{"formula": "amorphous InGaZnO4", "case": "O atom (bonded to 1 In, 2 Ga and 1 Zn; 2.76 Å from the defect) at an O vacancy (charge +2; the missing O was bonded to 2 In and 1 Zn; nearest metals Zn at 2.1 Å, In at 2.2 Å, In at 2.4 Å, Ga at 3.1 Å and Ga at 3.4 Å)", "xc": "HSE06 on r²SCAN geometries", "remark": "such values missed their lab check; a learned potential made the glass", "quadrupole coupling C_Q of ¹⁷O [MHz]": 2.33}